HCl on α-cristobalite SiO2(101) with 4.9 single silanols per nm² (0.61 intact molecules per nm²) was studied in CCSD(T)-corrected RPA+rSE//r²SCAN+rVV10 (remark: not checked against measurements), where its adsorption energy (negative if bound) equals -0.33 eV.